We ran PET-OMAD-S (machine-learned potential) on NbC (P-6m2) and found that its total energy with respect to the NaCl-type structure is 369.8 meV/atom.
When GeTe (F-43m) is calculated with CHGNet 0.3.0 (machine-learned potential), the total energy with respect to the NaCl-type structure is 161.6 meV/atom.
When zinc blende scandium nitride (F-43m) is calculated with SevenNet-l3i5 (machine-learned potential), the total energy with respect to the NaCl-type structure is 304.0 meV/atom.
We ran PET-MAD-S 1.6 (machine-learned potential) on GeS (germanium monosulfide) (F-43m) and found that its total energy with respect to the NaCl-type structure is 272.4 meV/atom.
When B3 magnesium oxide is calculated with SevenNet-0 (machine-learned potential), the total energy with respect to the NaCl-type structure is 95.74 meV/atom.
We ran PET-OMAD-S (machine-learned potential) on YN (yttrium nitride) (P63/mmc) (NiAs-type starting geometry) and found that its total energy with respect to the NaCl-type structure is 366.6 meV/atom.
When WC-type niobium nitride is calculated with SevenNet-l3i5 (machine-learned potential), the total energy with respect to the NaCl-type structure is -211.0 meV/atom.
When GeSe (germanium selenide) (P63/mmc) is calculated with SCAN (remark: doubtful: it includes the strain energy of another functional's geometry), the total energy with respect to the NaCl-type structure is 81.11 meV/atom.